Within r2SCAN meta-GGA, HfO2:Y (Pca2₁, 6.25% cation-site substitution, 1.56% of O sites vacant for charge balance) (Hf30Y2O63 SQS (one configuration), (001) film, in-plane strain -3% biaxial, single domain, long axis labelled 1, polarization axis labelled 3 with its sense taken from the fluorite parent) (remark: not checked against measurements; functionals disagree widely) is found to have an e33 of -0.38 C/m².
wurtzite GaN with Mg on 8.33% of the cation sites and Ge on 8.33% of the cation sites (stress-free, one quasi-random Ga40Mg4Ge4N48 cell, single domain) was studied in HSE06 hybrid DFT (remark: not checked against measurements), where its e33 equals 0.79 C/m², its e31 equals -0.42 C/m², its e15 equals -0.30 C/m² and its e31,f equals -0.62 C/m².
Within r²SCAN+rVV10, Pca2₁ Hf0.5Zr0.5O2 with 6.25% Ti on the cation sites (Hf15Zr15Ti2O64 SQS (one configuration), (111) film, in-plane strain -3% biaxial, single domain, long axis labelled 1, polarization axis labelled 3 with its sense taken from the fluorite parent) (remark: not checked against measurements) is found to have an e33 of -2.36 C/m², an e31 of -1.32 C/m², an e32 of -2.07 C/m², an e15 of -0.19 C/m² and an e24 of 0.82 C/m².
Within r2SCAN meta-GGA, Hf0.5Zr0.5O2:Ga (Pca2₁, 6.25% cation-site substitution, 1.56% of O sites vacant for charge balance) (Hf15Zr15Ga2O63 SQS (one configuration), (001) film, in-plane strain +2% biaxial, single domain, long axis labelled 1, polarization axis labelled 3 with its sense taken from the fluorite parent) (remark: not checked against measurements) is found to have an e33 of -1.92 C/m², an e31 of -3.35 C/m², an e32 of -1.92 C/m², an e15 of -0.67 C/m² and an e24 of 0.59 C/m².
ZrO2:Y (Pca2₁, 6.25% cation-site substitution, 1.56% of O sites vacant for charge balance) (Zr30Y2O63 SQS (one configuration), (111) film, in-plane strain +1% biaxial, single domain, long axis labelled 1, polarization axis labelled 3 with its sense taken from the fluorite parent) was studied in DFT (PBEsol) (remark: not checked against measurements), where its e33 equals -1.21 C/m², its e31 equals -1.39 C/m², its e32 equals -1.67 C/m², its e15 equals -0.22 C/m² and its e24 equals 0.78 C/m².
Within r2SCAN meta-GGA, wurtzite GaN with Lu on 4.17% of the cation sites (stress-free, one quasi-random Ga46Lu2N48 cell, single domain) (remark: not checked against measurements) is found to have an e33 of 0.81 C/m², an e31 of -0.42 C/m², an e15 of -0.28 C/m² and an e31,f of -0.64 C/m².
wurtzite Ga0.75Sc0.25N with Gd on 4.17% of the cation sites (stress-free, one quasi-random Ga34Sc12Gd2N48 cell, single domain) was studied in DFT-LDA (remark: not checked against measurements), where its e33 equals 1.76 C/m², its e31 equals -0.56 C/m², its e15 equals -0.30 C/m² and its e31,f equals -1.46 C/m².
Al0.75Sc0.25N (wurtzite), Si content 6.25% of cation sites, compensating cation vacancies 2.08% of cation sites ((0001) film, biaxial strain ε = 0%, one Al32Sc12Si3N48 quasirandom cell, no domain walls) was studied in r²SCAN+rVV10 (remark: not checked against measurements), where its e33 equals 2.23 C/m², its e31 equals -0.59 C/m², its e15 equals -0.28 C/m² and its e31,f equals -1.69 C/m².
Within DFT-LDA, Hf0.5Zr0.5O2:Sc (Pca2₁, 12.5% cation-site substitution, 3.12% of O sites vacant for charge balance) (Hf14Zr14Sc4O62 SQS (one configuration), (111) film, in-plane strain 0% biaxial, single domain, long axis labelled 1, polarization axis labelled 3 with its sense taken from the fluorite parent) (remark: not checked against measurements; the polar phase is strongly distorted; functionals disagree widely) is found to have an e33 of -0.04 C/m².
Mg,Mo-codoped polar orthorhombic ZrO2 (Pca2₁) with 3.12% Mg and 3.12% Mo on the cation sites (zero stress, single Zr30MgMoO64 SQS, single domain, axis 1 ∥ long axis, axis 3 ∥ P (fluorite reference)) was studied in r²SCAN+rVV10 (remark: not checked against measurements), where its e33 equals -1.89 C/m², its e31 equals -2.42 C/m², its e32 equals -2.18 C/m², its e15 equals -0.35 C/m² and its e24 equals 0.75 C/m².
Within DFT-LDA, Hf0.5Zr0.5O2:Ca (Pca2₁, 3.12% cation-site substitution, 1.56% of O sites vacant for charge balance) (Zr16Hf15CaO63 SQS (one configuration), (001) film, in-plane strain -2% biaxial, single domain, long axis labelled 1, polarization axis labelled 3 with its sense taken from the fluorite parent) (remark: not checked against measurements; functionals disagree widely) is found to have an e33 of -0.96 C/m².
yttrium- and scandium-doped Pca2_1 HfO2 with the two dopants on 3.12% and 3.12% of the cation sites respectively and 1.56% of the O sites vacant for charge compensation (zero stress, single Hf30YScO63 SQS, single domain, axis 1 ∥ long axis, axis 3 ∥ P (fluorite reference)) was studied in r2SCAN meta-GGA (remark: not checked against measurements), where its e33 equals -1.15 C/m², its e31 equals -1.60 C/m², its e32 equals -1.30 C/m², its e15 equals -0.25 C/m² and its e24 equals 0.61 C/m².